When NaTl2IrCl6 [Fm-3m, No. 225] is calculated with r²SCAN+rVV10, the Bader partial charge averaged over Na sites is 0.88 e, the Bader partial charge averaged over Tl sites is 0.79 e, the Bader partial charge averaged over Ir sites is 1.09 e and the Bader partial charge averaged over Cl sites is -0.59 e. We ran r²SCAN+rVV10 on TlHoSiS4 [P21/m, No. 11] and found that its Bader partial charge averaged over Tl sites is 0.71 e, its Bader partial charge averaged over Ho sites is 1.99 e, its Bader partial charge averaged over Si sites is 2.71 e and its Bader partial charge averaged over S sites is -1.35 e. We ran r2SCAN on MgRuGe [P4/nmm, No. 129] and found that its Bader partial charge averaged over Mg sites is 1.59 e, its Bader partial charge averaged over Ru sites is -0.88 e and its Bader partial charge averaged over Ge sites is -0.71 e. When K2EuTa5O15 [Pbam, No. 55] is calculated with r2SCAN, the Bader partial charge averaged over K sites is 0.88 e, the Bader partial charge averaged over Eu sites is 2.10 e, the Bader partial charge averaged over Ta sites is 3.07 e and the Bader partial charge averaged over O sites is -1.28 e. When K2PbBi2 [C2/m, No. 12] is calculated with r²SCAN+rVV10, the Bader partial charge averaged over K sites is 0.75 e, the Bader partial charge averaged over Pb sites is -0.06 e and the Bader partial charge averaged over Bi sites is -0.72 e. When Zr3Pt2In3 [P-62m, No. 189] is calculated with r2SCAN, the Bader partial charge averaged over Zr sites is 1.60 e, the Bader partial charge averaged over Pt sites is -1.89 e and the Bader partial charge averaged over In sites is -0.34 e. We ran r²SCAN+rVV10 on C12H7CuN6O2 [P21, No. 4] and found that its Bader partial charge averaged over Cu sites is 0.94 e, its Bader partial charge averaged over C sites is 0.70 e, its Bader partial charge averaged over O sites is -1.21 e, its Bader partial charge averaged over N sites is -1.35 e and its Bader partial charge averaged over H sites is 0.17 e. We ran r2SCAN on K3Cd2RhO6 [C2/m, No. 12] and found that its Bader partial charge averaged over K sites is 0.82 e, its Bader partial charge averaged over Cd sites is 1.23 e, its Bader partial charge averaged over Rh sites is 1.77 e and its Bader partial charge averaged over O sites is -1.12 e. We ran r2SCAN on ScZr2Ir4Zn [R-3m, No. 166] and found that its Bader partial charge averaged over Sc sites is 1.64 e, its Bader partial charge averaged over Zr sites is 1.80 e, its Bader partial charge averaged over Ir sites is -1.42 e and its Bader partial charge averaged over Zn sites is 0.43 e. When C3H5N7O5 [P21, No. 4] is calculated with r²SCAN+rVV10, the Bader partial charge averaged over C sites is 1.39 e, the Bader partial charge averaged over H sites is 0.43 e, the Bader partial charge averaged over O sites is -0.67 e and the Bader partial charge averaged over N sites is -0.43 e. When Rb3W2Cl9 [P63/mmc, No. 194] is calculated with r²SCAN+U+rVV10, the Bader partial charge averaged over Rb sites is 0.88 e, the Bader partial charge averaged over W sites is 1.74 e and the Bader partial charge averaged over Cl sites is -0.68 e. When TaRh2 [C2/m, No. 12] is calculated with r2SCAN, the Bader partial charge averaged over Ta sites is 1.50 e and the Bader partial charge averaged over Rh sites is -0.75 e. When BaRh5Sb2 [Immm] is calculated with r2SCAN, the Bader partial charge averaged over Ba sites is 1.25 e, the Bader partial charge averaged over Rh sites is -0.42 e and the Bader partial charge averaged over Sb sites is 0.44 e. When Sm5Ru19P12 [P-62m] is calculated with r2SCAN, the Bader partial charge averaged over Sm sites is 1.61 e, the Bader partial charge averaged over Ru sites is -0.16 e and the Bader partial charge averaged over P sites is -0.42 e. We ran r²SCAN+rVV10 on Tl2CdBr2Cl2 [Ama2, No. 40] and found that its Bader partial charge averaged over Tl sites is 0.73 e, its Bader partial charge averaged over Cd sites is 1.08 e, its Bader partial charge averaged over Br sites is -0.60 e and its Bader partial charge averaged over Cl sites is -0.67 e. When TlLaIn2Cl6 [R3, No. 146] is calculated with r²SCAN+rVV10, the Bader partial charge averaged over Tl sites is 0.74 e, the Bader partial charge averaged over La sites is 2.10 e, the Bader partial charge averaged over In sites is 0.80 e and the Bader partial charge averaged over Cl sites is -0.74 e. We ran r²SCAN+rVV10 on C10H22N2O4Zn [C2/c, No. 15] and found that its Bader partial charge averaged over N sites is -1.11 e, its Bader partial charge averaged over H sites is 0.04 e, its Bader partial charge averaged over Zn sites is 1.29 e, its Bader partial charge averaged over C sites is 0.51 e and its Bader partial charge averaged over O sites is -1.27 e. When Cs2HgNbCl6 [C2/m, No. 12] is calculated with r²SCAN+rVV10, the Bader partial charge averaged over Cs sites is 0.89 e, the Bader partial charge averaged over Hg sites is 0.02 e, the Bader partial charge averaged over Nb sites is 2.20 e and the Bader partial charge averaged over Cl sites is -0.67 e. We ran r2SCAN on Cr3Pt5 [Cmmm, No. 65] and found that its Bader partial charge averaged over Cr sites is 1.05 e and its Bader partial charge averaged over Pt sites is -0.63 e. When BaGe2S5 [Fd-3m, No. 227] is calculated with r²SCAN+rVV10, the Bader partial charge averaged over Ba sites is 1.58 e, the Bader partial charge averaged over Ge sites is 1.45 e and the Bader partial charge averaged over S sites is -0.90 e. We ran r²SCAN+rVV10 on Eu2AtBr3 [P63mc] and found that its Bader partial charge averaged over Eu sites is 1.51 e, its Bader partial charge averaged over At sites is -0.69 e and its Bader partial charge averaged over Br sites is -0.77 e. We ran r2SCAN on La5Zn4Sn [P4/mmm, No. 123] and found that its Bader partial charge averaged over La sites is 1.14 e, its Bader partial charge averaged over Zn sites is -1.11 e and its Bader partial charge averaged over Sn sites is -1.26 e. We ran r2SCAN on Ag8Zn2In [C2/m, No. 12] and found that its Bader partial charge averaged over Ag sites is -0.13 e, its Bader partial charge averaged over Zn sites is 0.30 e and its Bader partial charge averaged over In sites is 0.45 e. We ran r²SCAN+rVV10 on Rb3Nb2S11 [P21/c] and found that its Bader partial charge averaged over Rb sites is 0.85 e, its Bader partial charge averaged over Nb sites is 1.94 e and its Bader partial charge averaged over S sites is -0.58 e. When YNb3(PO4)6 [R3, No. 146] is calculated with r2SCAN, the Bader partial charge averaged over Y sites is 2.39 e, the Bader partial charge averaged over Nb sites is 3.03 e, the Bader partial charge averaged over P sites is 3.91 e and the Bader partial charge averaged over O sites is -1.46 e. When Ca3Cu2O4Br2 [I4/mmm, No. 139] is calculated with r²SCAN+U+rVV10, the Bader partial charge averaged over Ca sites is 1.57 e, the Bader partial charge averaged over Cu sites is 1.05 e, the Bader partial charge averaged over O sites is -1.31 e and the Bader partial charge averaged over Br sites is -0.78 e. We ran r2SCAN on LaNiPdZn [R3m] and found that its Bader partial charge averaged over La sites is 1.46 e, its Bader partial charge averaged over Ni sites is -0.56 e, its Bader partial charge averaged over Pd sites is -0.93 e and its Bader partial charge averaged over Zn sites is 0.03 e. We ran r2SCAN on Np(BH4)3 [Fm-3c, No. 226] and found that its Bader partial charge averaged over Np sites is 2.02 e, its Bader partial charge averaged over B sites is 1.81 e and its Bader partial charge averaged over H sites is -0.62 e. When BaSrBi [F-43m] is calculated with r²SCAN+rVV10, the Bader partial charge averaged over Ba sites is 1.08 e, the Bader partial charge averaged over Sr sites is 1.26 e and the Bader partial charge averaged over Bi sites is -2.34 e. When BaGdCl5 [C2/c, No. 15] is calculated with r²SCAN+rVV10, the Bader partial charge averaged over Ba sites is 1.64 e, the Bader partial charge averaged over Gd sites is 2.12 e and the Bader partial charge averaged over Cl sites is -0.75 e. We ran r2SCAN on Li3Ra2TaN4 [C2/c, No. 15] and found that its Bader partial charge averaged over Li sites is 0.87 e, its Bader partial charge averaged over Ra sites is 1.38 e, its Bader partial charge averaged over Ta sites is 2.27 e and its Bader partial charge averaged over N sites is -1.91 e. We ran r2SCAN on Ti3Zn5 [Cmmm, No. 65] and found that its Bader partial charge averaged over Ti sites is 1.04 e and its Bader partial charge averaged over Zn sites is -0.62 e.